compound	symmetry	system	theory	γ_surf [J m-2]
Ca3Mg2Al7	C2/m	(100) surface, 4.6 Å film	PET-MAD-S 1.6 (machine-learned potential)	0.9
Ba3Mg2(110) surface	P4/mmm	12.1 Å thin film	r2SCAN	0.4